{"formula": "slab of hexagonal wurtzite Al0.86B0.14N(0001) in contact on both sides with the W-terminated surface of short-circuited WN(0001) electrodes", "case": "8 cation planes thick, ordered alloy with zigzag chains of the rarer cation, NiAs-type WN strained to fit the film, single domain, at the interface that the polarization points toward", "xc": "r2SCAN+rVV10", "remark": "not checked against measurements; the electrode is strained by up to 5.5%; an interface reacted", "N(film)–W(electrode) contacts per unit interface area [per nm²]": 1.8, "shortest contact distance between film N and electrode W atoms [Å]": 2.06, "interatomic distance averaged over N(film)···W(electrode) contacts [Å]": 2.06, "B(film)–W(electrode) contacts per unit interface area [per nm²]": 1.8, "shortest contact distance between film B and electrode W atoms [Å]": 2.36, "interatomic distance averaged over B(film)···W(electrode) contacts [Å]": 2.36}